Formula, Symmetry, Case, Method, Volume [Å³ per atom]
Sn2Si2CGe3, Amm2, at 2 GPa, HSE12, 20.8
orthorhombic In3AsS2, #71, -, HSE06, 22.5